Computed values

Task: estimate the GGA-PBEsol result for neutral Vac_Si in C54 titanium disilicide (supercell of 36 atoms).
Answer: average DOS within approximately ±0.4 eV of the Fermi level 0.446 states/eV per atom